DFT results

bare α-Al2O3 (0001) substrate, surface Al atom (bonded to 3 O, and to N of the adsorbate; 0.1 Å above the adsorbate-free surface's top heavy atom) beside intact adsorbed NF3, at a coverage of 0.73/nm² by r²SCAN on r²SCAN+rVV10 geometries (remark: at best metastable, as a reacted form is lower) => Bader charge of Al (ground state) 2.46 e, Bader charge of Al (with the core hole, counting its charge) 2.92 e